DFT results

compound; functional; remark; result
amorphous Ge0.4Se0.244Te0.216Si0.14; r²SCAN+D3; a learned potential made the glass; calculated band gap (tail states excluded) 1.261 eV
amorphous Se0.53Sb0.34As0.13; r²SCAN+rVV10; a learned potential made the glass; "isochoric specific heat capacity from harmonic phonons at 500 K 0.265 J g⁻¹ K⁻¹; isochoric specific heat capacity from harmonic phonons at 600 K 0.266 J g⁻¹ K⁻¹"
amorphous Co66Ta17B11Ga6; DFT-r2SCAN; a learned potential made the glass; "mass density ρ_m 10.771 g/cc; mean coordination number ⟨r⟩ 12.195; average distance between bonded atoms 2.535 Å; formation energy E_f -0.013 eV atom⁻¹"
amorphous Ge16Te63Se21; r²SCAN with HSE06's shift; "a learned potential made the glass; this method failed a lab check: Tauc gap, between like materials"; calculated optical band gap E_g from the Tauc plot 0.747 eV